Calculated properties

Formula  Space group  Case  Functional  Result
tantalum osmium silver oxide TaOsAgO₆  P312, no. 149  -  r²SCAN  average DOS within approximately ±0.2 eV of the Fermi level 0.242 states/eV per atom; electron spin polarization in an energy window around E_F 99.81 %; largest atomic spin magnetic moment 1.597 Bohr magnetons
Sr2CaBr6  C2/m  +1.5% uniaxial strain along [001], other dimensions held  HSE06+D3  theoretical min. direct gap 5.464 eV; E_strain 0.670 meV per atom; tension-positive uniaxial stress 0.490 GPa
B6NP4As  P3m1  at 5 GPa  HSE  volume change -2.584 %
cobalt germanide Co₈Ge  I4/mmm, no. 139  -  PET-OMat-S (machine-learned potential)  second-order elastic constant C44 114.9 GPa; Poisson's ratio (Hill) 0.282; longitudinal acoustic velocity (polycrystalline average) 5.533 km/s; v_t (polycrystal) 3.046 km/s; Debye temperature from elastic wave velocities 453.0 K